- Sn2Zn3Ag3 (Pmm2): PBE cell length a 4.495 angstrom, unit cell dimension b 5.963 angstrom, length of lattice vector c 5.817 angstrom, D_calc 8.064 g/cm³, ⟨d_NN⟩ 2.834 angstrom, shortest Ag nearest-neighbour distance 2.747 angstrom
- ReSnS2Se2 (P3m1), +0.5% (0001) biaxial strain: rev-vdW-DF2 volume per atom 22 Å^3/atom